First-principles data

L12 Fe₃Pt, +1.2% (110) biaxial strain by r2SCAN+rVV10 → net magnetic moment 2.32 μB per atom [experiment: unstrained Fe3Pt (Cu3Au (L1_2) type, ordered, Pm-3m): saturation moment per atom 2.2 μB (extrapolated to 0 K, magnetization)]
CuGaSe2 [P3m1] by PET-MAD-S 1.6 (machine-learned potential) → lowest optical phonon at the zone centre (negative if imaginary) 53.99 cm⁻¹
HgAlTeBr [P3m1, no. 156] by WC → calculated smallest direct gap 2.378 eV
zinc-blende CdS [F-43m], +2% uniaxial strain along [110], other dimensions held by Stillinger-Weber (force field) → energy relative to the unstrained cell 3.601 meV/atom, uniaxial stress, positive in tension 2.289 GPa